Computed values

PBEsol predicts that monoclinic K7GeO4(PO4) [P21] (compare: mixture) has a GGA-PBEsol bandgap Eg of 3.21 eV.
PBEsol predicts that GaBi [P4/nmm] (compare: elements) has a GGA-PBEsol bandgap Eg of 0.00 eV.